Simulation summary

When the cesium rubidium gold arsenide CsRb₂Au₃As₂ (space group #166) is calculated with OFR2, the orientationally averaged effective hole mass (harmonic average) is 0.619 m0.

When the Sc-Hf-Zn compound Sc₂HfZn₆ (space group #191) is calculated with r2SCAN+SOC, the enthalpy of formation is -0.4 eV atom⁻¹.

When the (110) surface of VPd (space group P4/mmm) (7.5 Å film) is calculated with PBEsol+SOC, the calculated bandgap is 0.0 eV.

When As at the S position (As_S) (next to 1 Th) in cesium barium thorium sulfide Cs₂BaThS₄ (space group #10) (12.5% As doping) is calculated with r2SCANh, the calculated HOMO-LUMO energy gap ΔEHL is 1.145 eV, the net spin magnetisation per cell is 1 Bohr magnetons and the maximum site-projected spin moment is 0.606 Bohr magnetons.

When GdAu2In (space group Fm-3m) is calculated with PBEsol+SOC, the net spin moment is 1.8 μB per atom.

We ran DFT (r2SCAN) on the (001) surface of Au-Ga compound Au₂Ga₅ (space group #15) (4.9 Å thick) and found that its surface energy γ is 0.5 J/m^2.

We ran rVV10 on Rh substituting for Ga (site 1 of 2) in GaSe (space group P-6m2) (1 in 16) (remark: doubtful) and found that its net spin magnetisation per cell is 0.222 Bohr magnetons and its maximum site-projected spin moment is 0.132 Bohr magnetons.

When the Fe-Pt-Cu compound FePt₆Cu (space group #123) is calculated with DFT (r2SCAN), the near-Fermi-level density of states (DOS, window half-width ≈ 0.4 eV) is 0.757 states/eV per atom, the spin polarization P close to the Fermi level is -6.08 % and the maximum site-projected spin moment is 3.490 Bohr magnetons.

We ran DFT (r2SCAN) on the (001) surface of chlorargyrite (AgCl) (16.3 Å thick) and found that its surface energy γ is 0.2 J/m^2.

When the Pd-Zn-Ag compound Pd₁₀ZnAg (space group #12) is calculated with HISS, the calculated bandgap is 0.0 eV.

We ran optPBE-vdW on the (100) surface of zirconium germanide Zr₂Ge (space group #139) (7.8 Å thick) and found that its calculated bandgap is 0.0 eV.

When the (100) surface of Ge₃Ni₂O₈ (space group #12) (14.1 Å thick) is calculated with hybrid DFT (HSE06), the nearest-neighbor distance averaged over all atoms is 1.874 angstrom, the film thickness (nucleus to nucleus) is 12.69 angstrom and the shortest interatomic distance is 1.840 angstrom.

We ran r2SCAN+rVV10 on a neutral F interstitial in Bi2InSb3Te9 (space group P3m1) (45-atom cell, from the pure elements) and found that its E_form is -2.4 eV.

When In at the Zn position (In_Zn) in magnesium scandium zinc oxide MgSc₄ZnO₈ (space group #160) (1-in-4 replacement) is calculated with DFT (r2SCAN), the net spin magnetisation per cell is 1 Bohr magnetons and the maximum site-projected spin moment is 0.170 Bohr magnetons.

We ran DFT (PBEsol) on Ru at the Al position (Ru_Al) in H-phase AlCTi₂ (1-in-8 replacement) and found that its near-Fermi-level density of states (DOS, window half-width ≈ 0.4 eV) is 0.556 states/eV per atom.

When HfBr2I2 (space group P2/c) is calculated with DFT (PBEsol), the calculated widest band gap in the vicinity of the Fermi level is 2.272 eV and the calculated HOMO-LUMO energy gap ΔEHL is 2.272 eV.